Simulation summary

Calculations on In₃Sb (Pmm2) ((100) biaxial strain, ε = -3.6%) with DFT (LDA) (remark: doubtful) yield a density of states within about 0.2 eV of the Fermi level of 0.537 states/eV per atom, a mean Fermi velocity of 8.273 10⁵ m/s and an energy relative to the unstrained cell of 18.59 meV/atom.
Calculations on Al₇As₆Sb (I4̄m2) with DFT (LDA) (remark: doubtful) yield a hole mass (harmonic mean over directions) of 0.274 m_e.
Calculations on Al₂InScN₄ (I4̄) ((001) biaxial strain, ε = +1%) with DFT (LDA) yield a computed smallest direct gap of 2.973 eV.
Calculations on VMoO2 (P-3m1) with DFT-PBE (remark: doubtful) yield a density of states within about 0.2 eV of the Fermi level of 0.582 states/eV per atom and a mean Fermi velocity of 5.605 10⁵ m/s.